Task: estimate the SOGGA result for In3GaAs3Sb (space group Pm) (remark: without LO-TO splitting).
Answer: highest phonon wavenumber at q = 0 (without LO–TO splitting) 227 1/cm

Task: estimate the SevenNet-l3i5+D3(BJ) (machine-learned potential) result for LaLuCu<sub>2</sub>O<sub>4</sub> (space group P-3m1) (remark: without LO-TO splitting).
Answer: highest phonon wavenumber at q = 0 (without LO–TO splitting) 736 1/cm